YHf3N4 (No. 194) was studied in PET-OMAD-S (machine-learned potential), where its formation energy equals -1.95 eV per atom.

CuFeBi (No. 129) (+0.8% [001] uniaxial strain) was studied in PET-OMat-S (machine-learned potential), where its volume equals 17.9 Å³ per atom.